Task: estimate the hybrid DFT (HSE06) result for the (110) face of Ti4FeRh (#123) (4.2 Å thick layer) (remark: doubtful: it includes the strain energy of another functional's geometry).
Answer: surface energy 2.29 J/m²

Task: estimate the TM result for the neutral v_Ca defect (next to 1 Ca, 3 La and 12 Zn) in Ca3LaZn8 (#143) (cell size N_atoms = 36).
Answer: density of states within about 0.4 eV of the Fermi level 0.512 states/eV per atom

Q: What does hybrid DFT (HSE06) give for the (100) face of Ta2Al3 (#43) (4.6 Å thick layer)?
A: The work function is 4.53 eV.

Q: What does DFT (LDA) give for the Fe_Mo defect (site 2 of 2) in MoN (#194) (on 1 of 16 sublattice sites) (remark: doubtful: it includes the strain energy of another functional's geometry)?
A: The substitution energy is 1.79 eV.

Q: What does DFT-PBEsol give for the (110) face of Ir4CoAl5 (#123) (8.4 Å thick layer)?
A: The density of states within about 0.2 eV of the Fermi level is 0.496 states/eV per atom and the spin polarisation near the Fermi level is -6.31 %.

Q: What does PET-OMat-S (machine-learned potential) give for CaRhGa3 (#107)?
A: The bulk modulus is 67 GPa.

Q: What does DFT-PBEsol give for O3-LiMoO2?
A: The volume is 8.8 Å³ per atom.

Q: What does r2SCAN+SOC give for the (110) face of Ru2ZnAl3 (#123) (8.8 Å thick layer)?
A: The density of states within about 0.2 eV of the Fermi level is 0.327 states/eV per atom.

Q: What does HISS give for the In_Hf defect in cubic HfV2O7 (#205) (on 1 of 4 sublattice sites)?
A: The calculated widest gap near the Fermi level is 4.752 eV, the calculated gap between filled and empty levels is 0.000 eV, the net spin moment of the cell is 1 μB and the largest spin moment on one atom is 0.082 μB.

Q: What does hybrid DFT (HSE06) give for Co4PtNi (Pmm2)?
A: The magnetic moment is 1.52 μB per atom.

Task: estimate the hybrid DFT (HSE06) result for the Cs_Ba defect in BaPt4In (#216) (on 1 of 4 sublattice sites).
Answer: density of states within about 0.4 eV of the Fermi level 0.295 states/eV per atom

Task: estimate the DFT (r2SCAN) result for the (100) face of BaMnAs2O8 (#12) (8.1 Å thick layer) (remark: not the ground state).
Answer: ionization energy 6.95 eV